We ran DFT-LDA on L12 Pd3Ti (uniaxial [001] strain of +1.6%) and found that its mean carrier speed at the Fermi energy is 2.596 10⁵ m/s, its energy difference ΔE with respect to the unstrained lattice is 2.264 meV per atom and its σ (uniaxial, tension positive) is 3.343 GPa.